* Sc6GeSe5 in C2/m: DFT-r2SCAN E<sub>form</sub> -1.72 eV per atom
* Zn<sub>2</sub>GeSiN<sub>4</sub> in P2<sub>1</sub>: DFT-r2SCAN E<sub>form</sub> -0.65 eV per atom
* orthorhombic LuGaO<sub>3</sub>: DFT-r2SCAN E<sub>form</sub> -2.97 eV per atom
* Ag<sub>2</sub>ZnSiO<sub>4</sub> in Pc: DFT-HSE06 E<sub>form</sub> -1.52 eV per atom
* Nd<sub>3</sub>Mg<sub>2</sub>Sb<sub>3</sub> in P6<sub>3</sub>/mcm: r2SCAN+rVV10 E<sub>form</sub> -0.82 eV per atom
* CuAu6Zn2 in P42/mnm: DFT-r2SCAN E<sub>form</sub> -0.14 eV per atom
* Hg<sub>5</sub>Se in C2/m: r2SCAN+rVV10 E<sub>form</sub> -0.04 eV per atom
* KInO<sub>2</sub> in R-3m: r2SCANh E<sub>form</sub> -1.81 eV per atom
* scandium monotelluride (ScTe) in Fm-3m: DFT-r2SCAN E<sub>form</sub> -1.26 eV per atom
* Ga<sub>2</sub>Sb<sub>2</sub>Te<sub>5</sub> in P-3m1: r2SCAN+rVV10 E<sub>form</sub> -0.14 eV per atom
* ordered Hg<sub>0.2</sub>Cd<sub>0.8</sub>S in R3m: r2SCAN+rVV10 E<sub>form</sub> -0.67 eV per atom
* ZnAlPSe in R3m: DFT-r2SCAN E<sub>form</sub> -0.79 eV per atom